Calculated properties

Crystal; Space group; Method; Remark; ΔH_mix relative to BaBePH (P3m1) and BaBeAsH (P3m1) [meV/atom]
Ba3Be3AsP2H3; R3, #146; WC; doubtful: it includes the strain energy of another functional's geometry; 0.263